Calculations on lead phosphate (Pb3(PO4)2) (C2/c, monoclinic) with r²SCANh (remark: the crystal is unstable) yield a reaction energy for loss of solid PbO of 0.62 eV per formula unit of PbO.